Computed values

O substituting for F (1-fold site) in CsSbF4 (C2) (1 in 16) was studied in SCAN+rVV10 (remark: doubtful: it includes the strain energy of another functional's geometry), where its substitution energy equals 2.4 eV.

Ni substituting for Pt (Ni_{Pt}) in LaPt₄Zn (#216) (1 of 16 replaced) was studied in r2SCAN, where its substitution energy equals 0.5 eV.